DFT results

r²SCAN run on ThTc2Al10 (space group Cmcm) finished: current spin polarization (I_maj − I_min)/(I_maj + I_min) = 0.00 %, lowest intraband plasma frequency over all polarization directions = 1.93 eV, largest principal plasma frequency = 2.40 eV, resistivity × mean free path (ρλ) = 31.4 10⁻¹⁶ Ω m², minimum ρλ over the transport axes = 29.0 10⁻¹⁶ Ω m², ρ0λ along the worst transport axis = 35.8 10⁻¹⁶ Ω m²
r²SCAN run on ordered BeSn0.5Ge0.5As2 (space group I-4, No. 82), temperature: 900, carriers: electrons, doping: 19 finished: Fröhlich scattering fraction for electrons in the impurity-free crystal at 900 K = 89 %, inverse electron lifetime due to polar phonons in the impurity-free crystal at 900 K = 39.7 per ps, σ (AMSET, ne = 10¹⁹ cm⁻³, T = 900 K) = 100 S/cm, electron deformation potential = 1.8 eV, clamped-ion permittivity ε∞ used for AMSET transport calculations = 11.4, low-frequency dielectric constant used as input to AMSET = 12.8
r2SCAN, with independent particles run on LiSn4Se8 (space group F-43m, No. 216) finished: film extinction coefficient at 248 nm = 2.02, film refractive index at 248 nm = 3.14
Boltzmann equation in PET-MAD, on a structure that the potential relaxed and DFT didn't run on Al4GeO8 (space group C2/m, No. 12), temperature: 300, grain: 20 finished: proportion of lattice thermal conductivity due to interband phonon tunnelling at 300 K (Boltzmann transport, machine-learned interatomic potential) = 2.07 %, MLIP-BTE ratio of four-phonon to total scattering for heat-conducting modes at T = 300 K = 2.9 %, MFP below which phonons contribute 50% of κ_lat at 300 K (ML potential, BTE) = 46.6 nm, lattice contribution to the a-axis thermal conductivity at 300 K (MLFF + BTE) = 15.62 W/mK, lattice thermal conductivity along the b axis at 300 K from the Boltzmann transport equation with a machine-learning potential = 41.27 W/mK, c-axis κ_lat at 300 K from Boltzmann transport with a machine-learned force field = 20.69 W/mK